Simulation summary

* V2ReS6 [Cm]: vdW-DF3-opt2 V/N 17 A^3/atom
* Rb4AuI2Cl [No. 2]: DFT-PBEsol formation energy per atom -1.3 eV per atom
* MoRu4Cu [No. 97]: PBEsol+DMFT largest long-lived d-shell local moment in the paramagnetic state 0.197 μ_B, maximum equal-time d-shell moment 1.759 μ_B, m*/m_band 1.254
* ZrTaSn2S8 [P2/m], +2.4% biaxial strain in the (100) plane: HSE06+D3(BJ) N(E) within ~0.4 eV of EF 0.130 states/eV per atom
* Ag2Cd2InGa [No. 6]: r2SCAN+D3(BJ)-ATM V/N 20 A^3/atom
* Pb2ZnSnS4 [No. 25]: SevenNet-0 (machine-learned potential) formation energy per atom -0.5 eV per atom
* TiCrIrZn [No. 216], -1% uniaxial strain along [001]: r2SCAN-L total magnetic moment per atom 0.7 μB/atom
* Pd5Au [No. 123]: PET-OMat-S (machine-learned potential) C44 60.34 GPa, ν (Hill average) 0.393, longitudinal sound velocity vl (polycrystalline) 3.997 km s⁻¹, polycrystalline shear wave velocity 1.679 km s⁻¹, Debye temperature derived from elastic moduli 225.6 K
* CeNi2Al3 [P6/mmm]: DFT-PBEsol V/N 16 A^3/atom
* C8H4As2 [No. 14], at 4 GPa: r2SCAN+D4 calculated lowest direct bandgap 0.905 eV
* NbMo3Se7Te [P3m1], -1% biaxial strain in the (0001) plane: r2SCAN+D3(BJ) a-axis lattice constant 3.337 Å, lattice parameter c 26.17 Å, ρ_calc 6.983 g cm⁻³, average nearest-neighbor distance 2.554 Å, shortest Te–X distance (X in the first shell) 2.700 Å, d_max from Te to its first coordination shell 2.700 Å
* Ba2NdRuO6 [No. 225]: SevenNet-l3i5 (machine-learned potential) formation energy per atom -2.4 eV per atom
* Fe3Ni4Si [No. 139]: PET-OMat-S (machine-learned potential) formation energy per atom -0.2 eV per atom
* Ba2ZnSeO6 [No. 225]: DFT-r2SCAN a-axis lattice constant 7.979 Å, ρ_calc 6.734 g cm⁻³, average nearest-neighbor distance 2.068 Å, shortest O–X distance (X in the first shell) 1.840 Å, d_max from O to its first coordination shell 1.840 Å
* Pd6IrPt [P4/mmm]: SevenNet-l3i5 (machine-learned potential) V/N 15 A^3/atom
* Hf2ZrSiO8 [No. 111]: DFT-r2SCAN formation energy per atom -3.6 eV per atom
* C16H22O8 [No. 2], at 3 GPa: PET-OMat-S+D3(BJ) (machine-learned potential) lowest optical phonon frequency at Γ (imaginary shown as negative) 78.24 cm^-1
* PuCo2Si2 [No. 69], +2.25% uniaxial strain along [100]: DFT-PBEsol N(E) within ~0.4 eV of EF 1.786 states/eV per atom, maximum local spin moment 4.642 μ_B, elastic strain energy 5.776 meV/atom, σ (uniaxial, tension positive) 5.671 GPa
* InTe [Fm-3m], +1.2% uniaxial strain along [111]: AM05 N(E) within ~0.2 eV of EF 0.477 states/eV per atom, ⟨vF⟩ 9.719 10⁵ m/s, elastic strain energy 0.649 meV/atom, σ (uniaxial, tension positive) 0.537 GPa
* Bi2TeO6 [No. 41], -0.75% biaxial strain in the (001) plane: DFT-HSE06 calculated lowest direct bandgap 2.831 eV
* CsHI2 [I4/mcm], -1.5% uniaxial strain along [100], other dimensions held: DFT-HSE06 calculated energy gap 4.7 eV
* Sr4Zr4O11 [No. 38]: DFT-PBEsol formation energy per atom -3.2 eV per atom
* Cs3SbO4 [No. 44]: HLE16 calculated energy gap 3.9 eV
* NbIr2Co [P4/mmm]: DFT-PBEsol formation energy per atom -0.5 eV per atom
* Ru2PtNiAl4 [No. 99]: DFT-r2SCAN a-axis lattice constant 3.016 Å, lattice parameter c 11.58 Å, ρ_calc 8.886 g cm⁻³, average nearest-neighbor distance 2.534 Å
* SiC2N4 [No. 224], +2% biaxial strain in the (001) plane: DFT-HSE06 ρ_calc 1.236 g cm⁻³, average nearest-neighbor distance 1.267 Å, shortest C–X distance (X in the first shell) 1.199 Å, d_max from C to its first coordination shell 1.199 Å, (001) out-of-plane strain -4.399 %
* MgCd2HgSTe3 [Pm]: PET-OMat-S (machine-learned potential) (remark: without LO-TO splitting) highest-frequency Γ mode without LO–TO splitting 300 cm^-1
* LaOs2Zn2C [No. 123]: r2SCAN+SOC N(E) within ~0.2 eV of EF 0.505 states/eV per atom
* Ti4PAsSb2 [No. 10]: PET-OMAD-S (machine-learned potential) formation energy per atom -0.8 eV per atom
* Zn3Sn3Se5Te [C2/m]: DFT-PBEsol V/N 23 A^3/atom
* Mn2Zn2N [No. 123]: DFT-PBEsol lowest optical phonon frequency at Γ (imaginary shown as negative) -73.80 cm^-1
* Zr3TaGe2 [No. 164]: SG4 N(E) within ~0.2 eV of EF 0.604 states/eV per atom